Simulation summary

Q: What does HSE give for a missing zinc atom neighboring a tungsten-on-indium substitution in InGaZnO4 (space group #10) (with its cations ordered, in its lowest form at each charge) (remark: not checked against measurements)?
A: The relaxation volume at charge +1, Fermi level at the top of the valence band is -2.3 Å3, the charge-state +1 relaxation volume, Fermi level pinned to the conduction band edge is 1.4 Å3, the change in formation energy per unit tensile biaxial strain in the (001) plane for charge state +1 with the Fermi level at the valence band maximum is 103 meV/% and the formation energy change per unit tensile strain under [100] uniaxial stress, q = +1, E_F at the valence band maximum is -12 meV/%.

Task: estimate the r²SCAN+rVV10 result for one Kr atom in phosphosilicate glass with one P to eight Si (modelled as Si32P4O74) (at one cell's lowest site, centred 2.78 Å from the nearest atom of the undisturbed glass, closest contact Kr to O 2.93 Å, at rest) (remark: the glass is a bond-switching model).
Answer: highest harmonic frequency of the guest (host atoms fixed) 110 cm-1, harmonic wavenumber ν̃ of the 2nd highest guest mode in a rigid glass matrix 80 cm-1 and guest harm. vib. freq. (3rd highest, glass fixed) 40 cm-1

Q: What does r²SCAN+rVV10 give for a surface O atom (bonded to 2 Al, and to Si of the adsorbate; 0.1 Å above the adsorbate-free surface's top heavy atom) beside reacted SiH4 (split into SiH3 (on O) and H (on Al)) on bare a-Al2O3 surface (coverage 0.90 per nm²) (remark: one small patch, and a learned potential made the glass; other products may be lower)?
A: The smallest bonded O–Al distance is 1.86 angstrom, the d_max(O–Al) is 1.92 angstrom and the d(O–Si_ads) is 1.67 angstrom.

Q: What does ωB97M-V/SMD//B3LYP-D4 give for the HF-promoted aqueous-phase hydrolysis of the Si-O linkage in the Si(OSiH3)2(OH)-OSiH3 cluster representing SiO2 (3 further explicit waters, etchant at 1 mol/L, associative path) (remark: this method missed its lab check)?
A: The gas-phase electronic contribution to the activation free energy at 25 °C is 40.2 kJ mol⁻¹, the continuum solvation contribution to ΔG‡ at 25 °C is -20.6 kJ mol⁻¹, the ΔZPVE term in ΔG‡ (25 °C) is 2.3 kJ mol⁻¹, the thermal enthalpy contribution to the Gibbs free energy of activation at 25 °C is -5.7 kJ mol⁻¹ and the −TΔS contribution to ΔG‡ at 25 °C is 71.0 kJ mol⁻¹.

Task: estimate the r²SCAN+rVV10 result for the etch step XeF2(g) → F (on 3 Ti) + XeF (on 3 Ti) (XeF2 breaking its Xe-F bond) on Ti (0001) surface, no adsorbates (1.19 nm² cell) (remark: r2SCAN+rVV10's magnetism here may be an artefact).
Answer: change in zero-point energy from the separated reactants to the product 0.00 eV

Q: What does PBEsol (partly with r²SCAN force constants) + T-matrix and Boltzmann transport give for an arsenic-on-gallium substitution in GaP (charge +2, no free-carrier scattering, 1e20 defects/cm³) (remark: the same calculation in r2SCAN missed its lab check on dopants that give free carriers)?
A: The κ_L (300 K, defect mass perturbation only) is 95.8 W m-1 K-1.

Q: What does r²SCAN+rVV10//rev-vdW-DF2 give for the reaction Mo((CH3)3CN)2(N(CH3)2)2* → Mo((CH3)3CN)2(CH3NCH2)(N(CH3)2)* + H* on Mo(110) precovered with 4.6 O per nm² (1.75 nm² cell) (remark: the same calculation in rev-vdW-DF2 missed its lab check on clean surfaces' barriers)?
A: The reaction barrier measured from the adsorbed reactant is 0.48 eV, the transition-state energy relative to the gas-phase reactant is -4.23 eV and the change in transition-state energy from the clean surface, with both energies relative to the gas is 0.59 eV.

Task: estimate the r²SCAN result for an O atom (bonded to 3 Ga; 3.37 Å from the defect) at an O vacancy (charge +2; the missing O was bonded to 3 Ga; nearest metals Ga at 2.4 Å, Ga at 2.5 Å, Ga at 2.6 Å, Ga at 3.5 Å and Ga at 3.5 Å) in amorphous Ga2O3 (remark: not checked against measurements; a learned potential made the glass; includes a lasting rearrangement of the glass; without the cell's charged background, about 0.2 eV higher per unit of positive charge; with the core hole its sign may differ).
Answer: O 1s binding energy shift in the initial-state approximation, relative to the O mean in the pristine film -0.36 eV and initial-state O 1s core-level binding energy shift relative to the same atom in the defect-free structure -0.01 eV

Q: What does r²SCAN give for 4H-SiC (P63mc) with As on 1.56% of the C sites (7.6×10²⁰ cm⁻³) (periodic array of neutral dopants, site beside 4 Si (hexagonal), at the undoped r2SCAN lattice, site symmetry 3m) (remark: the same calculation in HSE06 missed its lab check; another form is close in energy, and other methods may prefer it)?
A: The spin-orbit-induced relative change in m*_opt of the undoped host at equivalent rigid-band electron doping is 0.0 %.

Task: estimate the r²SCAN result for hcp-Ru STGB (11-21)[1-100] with Si solute (substituting for Ru 0.7 Å from the boundary plane, one solute atom per 0.84 nm²) (remark: this method missed its lab check).
Answer: E_seg relative to a substitutional site in bulk Ru (negative if bound) -0.76 eV

Task: estimate the collision-limit rate theory on r²SCAN-D4//ωB97X-D3(BJ) result for HfCl4 + AlI3 → HfCl3I + AlClI2 (gas-phase ligand exchange) (remark: not checked against measurements; no saddle was found, and the real rate may be far lower).
Answer: log10 rate constant (upper bound, cm3 molecule-1 s-1, 100 °C, high-P limit) -10.0, log10 rate constant (upper bound, cm3 molecule-1 s-1, 200 °C, high-P limit) -9.9, log10 rate constant (upper bound, cm3 molecule-1 s-1, 300 °C, high-P limit) -9.8 and log10 rate constant (upper bound, cm3 molecule-1 s-1, 400 °C, high-P limit) -9.8

Task: estimate the r²SCAN + T-matrix and Boltzmann transport result for Be on Hf's site in monoclinic HfO2 (space group P21/c) (charge -2, Be relaxed off the site, like an interstitial beside a vacancy, no free-carrier scattering, 1e20 defects/cm³, averaged over directions) (remark: this method missed its lab check on dopants that give free carriers; the defect's scattering is probably a little low; the host's anharmonic force constants fit less well than usual).
Answer: drop in κ_lat at T = 300 K 24 % and increase in thermal resistivity at 300 K 25 m K/kW